DFT results

1. InN(0001)-(2×2)-In_ad, clean surface, reaction C3H8(g) → CH(CH3)2* + H* (dissociative adsorption; CH(CH3)2 goes to the In adatom and H to the In rest atom) at an adatom and the nearest rest atom (bare In and bare In), surface supercell of 1.30 nm²: RPBE//r2SCAN+rVV10 (remark: not checked against measurements; its electronic state is in doubt; the path was followed in a higher electronic state; the surface has already gained unpaired spins) adsorption energy before reaction (negative if bound) 0.24 eV
2. sulfur-doped GaP (F-43m) with a dopant concentration of 3.9×10²⁰ atoms/cm³ (1.56% of the phosphorus replaced), regularly spaced neutral dopants, constrained to the pristine r2SCAN cell, no SO coupling: LAK on r2SCAN geometries (remark: the same calculation in HSE06 missed its lab check; the sampled k-points may miss some valleys) optical effective mass (undoped host with as many electrons in jellium) 0.401 m_e, unscreened plasma energy (undoped host with as many electrons in jellium) 1.15 eV
3. dissociation of adsorbed O$_{2}$ into 2 adsorbed O on Ir(111) precovered with 2.5 N,N'-dimethylacetamidinate per nm², 1.61 nm² cell, Me-amd: N,N'-dimethylacetamidinate: r2SCAN+rVV10//rev-vdW-DF2 (remark: the same calculation in rev-vdW-DF2 missed its lab check on clean surfaces' barriers) reverse activation barrier from the separately adsorbed products 2.47 eV
4. aluminum nitride (AlN), yttrium–hafnium complex ($\mathrm{Y_{Al}}$–$\mathrm{Hf_{Al}}$), charge +1, atom: Hf with 5 N at 2.02 to 2.77 Å, part of the defect: r2SCAN ΔSCF (remark: such values missed their lab check, which had only other elements; the frozen core may make Hf's shifts 10 to 20% too large) core-level Hf 4f binding-energy shift (relative to Hf on Al's site at charge +1) -0.21 eV, initial-state part of the Hf 4f shift (relative to Hf on Al's site at charge +1) -0.19 eV, final-state (screening) part of the Hf 4f shift (relative to Hf on Al's site at charge +1) -0.02 eV